Calculated properties

* Ga2PBi [I-42d], (110) surface, 8.3 Å film: r2SCAN specific surface energy 0.56 J/m²
* CrB-type YGe, (110) face, 7.9 Å slab: r²SCAN+D3(BJ) specific surface energy 1.85 J/m²
* CsBr₃ (caesium tribromide) [R-3m], (11-20) face, 9.6 Å slab: PET-MAD-S 1.6 (machine-learned potential) specific surface energy 0.09 J/m²
* titanium nickel gallium nitride Ti₄NiGaN₂ [P-6m2], (11-20) face, 7.4 Å slab: r2SCAN specific surface energy 2.12 J/m²
* ordered Hg₀.₅Zn₀.₅Se₀.₂₅Te₀.₇₅ [P3m1], (11-20) face, 8.7 Å slab: r2SCAN specific surface energy 0.17 J/m²
* YZrCo₂ intermetallic [P4/mmm], (110) face, 4.5 Å slab: PBEsol specific surface energy 1.39 J/m²
* ordered BeHg₀.₅Zn₁.₅S₃ [C2], (100) face, 5.6 Å slab: LDA (remark: doubtful: it includes the strain energy of another functional's geometry) specific surface energy 0.84 J/m²
* silver telluride Ag₂Te₃ [Immm], (010) face, 8.7 Å slab: r2SCAN specific surface energy 0.44 J/m²